Calculated properties

## lanthanum yttrium oxide La3YO6 (Ia-3, No. 206)
r2SCAN, without spin-orbit coupling, over all directions results
mean electron effective mass: 0.69 m_e

## cubic barium thorate
r2SCAN, without spin-orbit coupling, over all directions results
mean electron effective mass: 0.62 m_e

## thallium samarium sulfide TlSmS2 (R-3m, No. 166)
r2SCAN, without spin-orbit coupling, over all directions results
mean electron effective mass: 0.90 m_e

## Li3Ni4SbO8 (C2/m, No. 12)
r2SCAN+rVV10 results
mean electron effective mass: 1.89 m_e

## Zn3SeS2 (Cc, No. 9)
r2SCAN, without spin-orbit coupling, over all directions results
mean electron effective mass: 0.18 m_e

## TbIBr2 (C2/m, No. 12)
r²SCAN results
mean electron effective mass: 0.87 m_e

## barium gold oxide BaAu2O4 (I41/a, No. 88)
HSE06 with spin-orbit coupling where it matters, over all directions results
mean electron effective mass: 5.42 m_e

## Ta3O6N (Cm)
HSE06 with spin-orbit coupling where it matters, over all directions results
mean electron effective mass: 0.89 m_e

## Si3As4 (P-43m, No. 215)
r2SCAN+rVV10, without spin-orbit coupling, over all directions results
mean electron effective mass: 0.36 m_e

## BeGeAs2 (I-42d, No. 122)
r2SCAN+rVV10 results
mean electron effective mass: 0.36 m_e

## SrB4O7 (Pmn21)
r²SCAN results
mean electron effective mass: 1.53 m_e

## CaAl4O7 (C2/c)
r²SCAN results
mean electron effective mass: 0.44 m_e

## Ba2HfO4 (I4/mmm)
r²SCAN results
mean electron effective mass: 0.56 m_e

## SrSi2O5 (Cmce, No. 64)
HSE06 with spin-orbit coupling where it matters, over all directions results
mean electron effective mass: 0.44 m_e

## Al2SbAs (I-42d)
r2SCAN+rVV10 results
mean electron effective mass: 0.35 m_e

## Na2MoO4 (sodium molybdate) (Fd-3m, No. 227)
r2SCAN+rVV10 results
mean electron effective mass: 7.59 m_e

## Zn2VN3 (Cmc21)
HSE06 with spin-orbit coupling where it matters, over all directions results
mean electron effective mass: 0.82 m_e

## Ca5Si2N6 (C2/m, No. 12)
HSE06 with spin-orbit coupling where it matters, over all directions results
mean electron effective mass: 0.89 m_e

## Ba2MgGe2O7 (P-421m)
r2SCAN+rVV10 results
mean electron effective mass: 0.42 m_e

## tetragonal strontium molybdate
r2SCAN+rVV10 results
mean electron effective mass: 2.88 m_e

## bismuth tantalum oxide Bi3TaO7 (C2221, No. 20)
HSE06 with spin-orbit coupling where it matters, over all directions results
mean electron effective mass: 1.69 m_e

## ilmenite magnesium metastannate
r2SCAN+rVV10 results
mean electron effective mass: 0.33 m_e

## LiHgAsO4 (I-4, No. 82)
r²SCAN results
mean electron effective mass: 0.49 m_e

## cadmium gallium oxide Cd2Ga2O5 (R3m, No. 160)
HSE06 with spin-orbit coupling where it matters, over all directions results
mean electron effective mass: 0.23 m_e